Calculated properties

compound	space group	case	functional	shortest interatomic distance to O at the core in charge state 0 [angstrom]	Loewdin partial charge of the oxygen atom at the dislocation core, for overall defect charge 0 [e]	lowest-energy site to core center distance (q = 0) [angstrom]	ΔV/V (Voronoi) of its most favorable site in the clean core (q = 0) [%]
GaN (gallium nitride)	P6_3mc, no. 186	O_i at a pure-edge threading dislocation with b = 1/3⟨11-20⟩, Burgers vector 1/3⟨11-20⟩, line along [0001], glide plane (1-100), core structure: 5/7 ring, one defect per 10.4 Å of line	r2SCAN	1.80	-0.75	1.0	8.7